We ran binary-encounter-Bethe (BEB) theory on G0W0 levels//ωB97X-D3(BJ) on gaseous PtBr(CO)2 (name: bromodicarbonylplatinum) (remark: not checked against measurements) and found that its electron-impact ionization rate constant (Maxwellian EEDF, Te = 2 eV) is 6.1e-16 m³/s, its electron-impact ionization rate constant (Maxwellian EEDF, Te = 3 eV) is 4.4e-15 m³/s, its electron-impact ionization rate constant (Maxwellian EEDF, Te = 5 eV) is 2.5e-14 m³/s and its electron-impact ionization rate constant (Maxwellian EEDF, Te = 10 eV) is 1.2e-13 m³/s.

When S bound to the Ta vacancy in tantalum mononitride in P-6m2 (S adjacent to 2 N) is calculated with r²SCAN (remark: rough, from a coarse k-mesh), the relaxation volume is 2.1 Å³.

We ran LAK on r2SCAN geometries on a Ga atom (bonded to 5 O; 2.91 Å from the defect) at interstitial H (charge -1; as a hydroxyl; nearest metals Zn at 2.5 Å, Zn at 2.5 Å, Ga at 2.6 Å, Ga at 2.6 Å and Ga at 2.9 Å) in amorphous In-Ga-Zn oxide (In:Ga:Zn = 1:2:1) (remark: such values missed their lab check; a learned potential made the glass; metals trap two of the electrons, and in HSE06 such forms are almost never as stable as charge +1; includes a lasting rearrangement of the glass) and found that its ⁷¹Ga quadrupolar coupling constant C_Q is 20.4 MHz.

We ran rev-vdW-DF2 on an ordered monolayer of the phosphonic acid C8H19O3P (R-PO(OH)2 → RPO3H* + ½ H2, R = octyl) on bare Pd(111) surface (4.36 molecules/nm², 2 per cell) (remark: this kind of calculation missed its lab check; r2SCAN+rVV10's magnetism here may be an artefact; such changes were mostly too negative) and found that its work function shift ΔΦ on coating is -1.35 eV.